Simulation summary

Formula & Space group & Case & Functional & Remark & Result \\
\hline
rhombohedral Rh₂Pd₃ & R3̄m & uniaxial strain ∥ [11̄00]: +1.6% & DFT (PBEsol) & - & electronic density of states near the Fermi level (within about 0.2 eV) 1.698 states/eV per atom; elastic strain energy 2.597 meV/atom; uniaxial stress σ (positive in tension) 3.889 GPa \\
tetragonal YbMn₂Sn₂ & I4/mmm & - & DFT (PBEsol) & not the ground state; 4f moments left out & total magnetic moment per atom 0.96 Bohr magnetons per atom \\